Within r²SCAN, the (10-11) N2WZn surface (space group No. 186) (terminated by W over N and, on the other side, terminated by W over Zn) is found to have a mean surface energy γ of 2.46 J/m2 and an azimuthally averaged mean surface stress (tensile > 0) of 3.0 N/m.
Within r2SCAN+rVV10, the (0001) LiS6Ti3 surface (space group No. 164) (terminated by S over Ti and S) is found to have a mean surface energy γ of 0.19 J/m2, a cleavage energy of 24.3 meV Å⁻² and an azimuthally averaged mean surface stress (tensile > 0) of -0.1 N/m.